r2SCAN+D4 run on Bi(TeO3)Cl [Pnma] finished: cell volume per atom = 18.4 A^3/atom